Al$_2$Sc$_6$O (space group Fm$\bar{3}$m) / SevenNet-0 (machine-learned potential) / atomic volume: 18.6 Å3/atom
InV$_8$ (space group C2/m) / PET-MAD-S 1.6 (machine-learned potential) / atomic volume: 14.4 Å3/atom